Simulation summary

MACE-MPA-0 (machine-learned potential) predicts that orthorhombic Ni7LiCu4 (Pmm2, no. 25) has a transverse speed of sound in a polycrystal of 2.771 km/s and an elastic Debye temperature of 410.8 K.
PET-OMat-S+D3(BJ) (machine-learned potential) predicts that the rhombohedral Li2HCl (11-20) surface (R-3m, no. 166) (15.0 Å slab) has a surface energy of 0.47 J/m².
DFT (LDA) gives the (110) surface of In2Te (C2/m) (8.2 Å film) an ionization energy of 4.71 eV.
DFT (PBEsol) gives In substituting for Ag in AgCuAl3 (P-3m1) (1 in 8) a substitution energy of 1.62 eV.
In the lab, CdSe (hexagonal, P63mc) shows an electron affinity of 4.95 eV. WC gives the hexagonal cadmium selenide (10-10) surface (14.9 Å slab) an electron affinity of 4.73 eV.
DFT (PBEsol) gives CaPtAl (P-62m) a lowest optical phonon at the zone centre (negative if imaginary) of 74.76 cm⁻¹.
r²SCAN+rVV10 gives the Br_Te defect in hexagonal Mo2Se3Te (P-6m2, no. 187) (1 out of 6) (remark: doubtful) a net spin moment of the cell of 0.250 μB and a largest spin moment on one atom of 0.055 μB.
LDA+U gives orthorhombic ScIn3Cr2O12 (Amm2, no. 38) a theoretical band gap of 1.96 eV.
r²SCAN+SOC predicts that the tetragonal HfRh2Al5 (100) surface (I4/mmm, no. 139) (10.1 Å slab) has a density of states within about 0.2 eV of the Fermi level of 0.532 states/eV per atom.
DFT (PBEsol) predicts that a (001)-oriented film of Hf2IrPd (with a thickness of about 9 Å, orientation given in the ordered crystal's own axes) has a lattice constant a of 3.477 Å, a lattice constant b of 19.24 Å, a mean distance to the nearest neighbour of 2.665 Å and a height between the outermost atoms of 6.672 Å.
WC gives the tetragonal Zn2GeTe4 (101) surface (I-42m, no. 121) (5.3 Å slab) an ionization energy of 5.16 eV.
DFT (PBEsol) gives the tetragonal TiPtAu (110) surface (P4/nmm, no. 129) (9.5 Å slab) a theoretical band gap of 0.00 eV.
rev-vdW-DF2 gives a nanosheet of orthorhombic NaCN4H3O (Pmma, no. 51) (thickness 1 layer) an ionization energy of 6.69 eV.
SevenNet-l3i5 (machine-learned potential) gives the rhombohedral BaSrPtGe (11-20) surface (R3m, no. 160) (11.0 Å slab) a surface energy of 0.45 J/m².
r²SCAN+D4 predicts that the S_Te defect in rhombohedral Sb2Se2Te (R-3m, no. 166) (1 out of 7) has a substitution energy of -0.22 eV.
rev-vdW-DF2 predicts that the tetragonal Rh3In (100) surface (I4/mmm, no. 139) (5.9 Å slab) (remark: doubtful: it includes the strain energy of another functional's geometry) has a surface energy of 2.07 J/m².
DFT (PBEsol) predicts that orthorhombic SnSi2Ge3C2 (Pmm2, no. 25) has a formation energy of 0.46 eV per atom.
DFT (PBEsol) predicts that the (100) surface of Ag2SiSe3 (Cmc21) (6.0 Å film) has an ionization energy of 5.40 eV.
DFT (PBEsol) gives the hexagonal Yb5Si3 (10-11) surface (P6_3/mcm, no. 193) (9.5 Å slab) a density of states within about 0.2 eV of the Fermi level of 3.894 states/eV per atom.
DFT (r2SCAN) predicts that a (110)-oriented film of SrLa4Ag5 (t ≈ 8 Å, outermost Ag atoms replaced with Zn) has a work function of 2.99 eV.
MACE-MPA-0 (machine-learned potential) gives Ge substituting for In in YScInN3 (Pmmn) (1 in 8) a substitution energy of 0.81 eV.
MACE-MPA-0+D3(BJ) (machine-learned potential) gives monoclinic In5AsSb4 (Cm, no. 8) an elastic Debye temperature of 180.9 K.
As measured, bulk PbO2 (β, P42/mnm) has an optical gap of 1.7 eV. GW (G₀W₀@r²SCAN) predicts that the (100) facet of plattnerite (lead(IV) oxide) (7.5 Å slab) has a theoretical band gap of 1.65 eV.
hybrid DFT (HSE06) predicts that the hexagonal RuIr (11-20) surface (P-6m2, no. 187) (4.1 Å slab) has a density of states within about 0.2 eV of the Fermi level of 1.031 states/eV per atom.